With r2SCAN+U, we obtain for Tl2PbNiF6 (Pmmn) a ⟨V_Bader⟩(Tl) of 28.5 Å^3, a ⟨V_Bader⟩(Pb) of 20.9 Å^3, a ⟨V_Bader⟩(Ni) of 8.7 Å^3 and a ⟨V_Bader⟩(F) of 14.2 Å^3.
With r2SCAN+rVV10, we obtain for Ba2Pt3AgSb4 (P-4m2) a CIELAB lightness of 68, an a* value of 3, a b* (CIELAB color) of -2 and a CIE 1976 a,b chroma of 4.
With r2SCAN meta-GGA, we obtain for Sn₂Ni₂Ca (C2/m, #12) a plasma energy of 4.51 eV, a vF,rms of 5.28 ×10⁵ m/s, a λ × ρ0 of 13.4 ×10⁻¹⁶ Ω m², a smallest intraband plasma frequency of 3.93 eV, a maximum Drude plasma frequency of 5.10 eV and a ρλ product along the best axis of 10.2 ×10⁻¹⁶ Ω m².
With r2SCAN meta-GGA, we obtain for Ir₂CoNb (Amm2, #38) an occupation n_4d per Nb atom of 4.2, a barycentre of the filled part of the Nb 4d band referenced to the Fermi energy of -3.26 eV, an occupation n_3d per Co atom of 7.7, a barycentre of the filled part of the Co 3d band referenced to the Fermi energy of -2.27 eV, an occupation n_5d per Ir atom of 7.9 and a barycentre of the filled part of the Ir 5d band referenced to the Fermi energy of -3.58 eV.
Calculations on AlPtRhSc (F-43m, #216) with r2SCAN meta-GGA yield a volume per atom of 15.4 A^3/atom.
With r2SCAN meta-GGA, we obtain for IrZr₃Y₃Te₂ (P-62m, #189) a DOS at EF of 0.79 per eV per atom.
Calculations on RbLi6SbO6 (R-3m) with r2SCAN meta-GGA yield a mh* (ab plane) of 1.4 m_e and a mh* (∥ c) of 4.6 m_e.
Calculations on NiLa₂P₂ (P6₃/mmc, #194) with r2SCAN meta-GGA yield an average La Bader charge of 1.64 e, an average Ni Bader charge of -0.27 e and an average P Bader charge of -1.50 e.
With r2SCAN meta-GGA, we obtain for AlInSr (Ima2, #46) an abs. cross section per particle volume (small sphere in water, 400–700 nm) of 11 μm²/μm³ and an abs. cross section per particle volume (small sphere in water, 700–1350 nm) of 3.9 μm²/μm³.
With r2SCAN meta-GGA, we obtain for V₃CrS₆ (P-1, #2) a G of 56.1 GPa, a Young's modulus of 132 GPa, a negative ratio of transverse to axial strain of 0.18, a ρ of 3.88 g/cm3, a modulus of hydrostatic compression of 68.9 GPa and a universal anisotropy index (5G_V/GR + KV/KR − 6) of 0.18.
Calculations on Ca2Sc2Bi2As (I4/mmm) with r2SCAN+rVV10 yield a plasma energy of 2.32 eV, a vF,rms of 2.98 ×10⁵ m/s, a λ × ρ0 of 30.5 ×10⁻¹⁶ Ω m², a smallest intraband plasma frequency of 0.93 eV, a maximum Drude plasma frequency of 2.77 eV and a ρλ product along the best axis of 21.5 ×10⁻¹⁶ Ω m².
Calculations on Tl2LaYS4 (P2/m) with r2SCAN+rVV10 yield a La-site Vzz of 5.94 ×10²¹ V/m², an asymmetry parameter η of the La EFG tensor of 0.47, an absolute value of the nuclear quadrupole coupling constant of lanthanum of 29.6 MHz, a highest La NQR frequency of 6.20 MHz, an Y-site Vzz of 2.22 ×10²¹ V/m² and an asymmetry parameter η of the Y EFG tensor of 0.04.
With HSE06 hybrid DFT, we obtain for AlMgBi₂O₆ (P2₁/c, #14) a calculated Eg (one spin channel) of 4.31 eV.
Calculations on CuBiKBr₅ (C2/c, #15) with r2SCAN+rVV10 yield a centre of gravity of the occupied Cu 3d states with respect to the top of the valence band of -0.64 eV, an occupation n_4p per Br atom of 5.5 and a centre of gravity of the occupied Br 4p states with respect to the top of the valence band of -3.10 eV.
With r2SCAN meta-GGA, we obtain for CaAgAs (P63mc) a mh* (ab plane) of 0.14 m_e and a mh* (∥ c) of 0.75 m_e.
With r2SCAN meta-GGA, we obtain for CaPtF6 (R-3) a cohesive energy Ec including the spin-orbit interaction of 4.17 eV per atom.
With r2SCAN meta-GGA, we obtain for Y3Au4In2 (Amm2) a plasma energy of 3.61 eV, a vF,rms of 4.30 ×10⁵ m/s, a λ × ρ0 of 18.8 ×10⁻¹⁶ Ω m², a smallest intraband plasma frequency of 2.40 eV, a maximum Drude plasma frequency of 5.08 eV and a ρλ product along the best axis of 9.65 ×10⁻¹⁶ Ω m².
Calculations on TaCs₂SBr₅ (I4mm, #107) with r2SCAN+rVV10 yield a B/G of 1.86, a longitudinal elastic wave velocity (vl) of 2.35 km s⁻¹, a vt of 1.31 km s⁻¹, a mean sound speed of 1.46 km s⁻¹, a Debye temp. of 135 K and a minimum phonon thermal conductivity of 0.27 W m-1 K-1.
Calculations on MgSc₂O (R-3m, #166) with r2SCAN meta-GGA yield a ħω_p (intraband, unscreened) of 3.09 eV, a lowest of the three principal unscreened plasma energies of 2.66 eV, a −Re(ε)/Im(ε) at a wavelength of 633 nm of 0.00, a solar-weighted absorptance of an optically thick sample of 43 %, a T_lum (film thickness 10 nm) of 30 % and a mean imaginary part of the interband dielectric function from 800 to 2500 nm of 33.
With r2SCAN meta-GGA, we obtain for Sn₃AuNb₁₂ (Pmmm, #47) a Fermi-level DOS projected onto Nb 4d orbitals (per eV per Nb atom) of 1.45, a Fermi-level DOS projected onto Au 5d orbitals (per eV per Au atom) of 0.37, a Fermi-level DOS projected onto Sn 5s orbitals (per eV per Sn atom) of 0.025 and a Fermi-level DOS projected onto Sn 5p orbitals (per eV per Sn atom) of 0.27.
With r2SCAN+rVV10, we obtain for AgTlI₃ (P2₁/m, #11) a mean imaginary part of the interband dielectric function from 800 to 2500 nm of 10.
Calculations on Sc4Ni2PdCu (R-3m) with r2SCAN meta-GGA yield an absolute value of the nuclear quadrupole coupling constant of palladium of 17.6 MHz, a highest Pd NQR frequency of 5.29 MHz, a Cu-site Vzz of 0.48 ×10²¹ V/m², an asymmetry parameter η of the Cu EFG tensor of 0.00, an absolute value of the nuclear quadrupole coupling constant of copper of 2.56 MHz and a highest Cu NQR frequency of 1.28 MHz.
Calculations on La2Ru4IrB4 (Fmmm) with r2SCAN meta-GGA yield an ε′(633 nm) of 5.1 and an imaginary part of the dielectric function at 633 nm of 14.
With r2SCAN meta-GGA, we obtain for NiCa (Pnma, #62) an average Ca Bader charge of 1.28 e and an average Ni Bader charge of -1.28 e.